ordered InTe0.5Se0.5 (space group P-6m2, no. 187); rev-vdW-DF2; ΔH_f -0.37 eV atom⁻¹